At the DFT-LDA level, Cs2TaNbO6 (P4/mmm) shows an energy of formation of -2.89 eV/atom.